Q: What does r2SCAN+rVV10 give for acetic acid adsorbed on Ru(0001), with a full layer of H in fcc hollows (coverage 0.99 per nm², intact)?
A: The shortest nonbonded O···Ru distance between adsorbate O and surface Ru is 3.37 angstrom, the largest-magnitude change in C-O bond length on adsorption (signed) is 0.004 angstrom, the largest-magnitude change in C-H bond length on adsorption (signed) is 0.002 angstrom and the largest-magnitude change in O-H bond length on adsorption (signed) is 0.002 angstrom.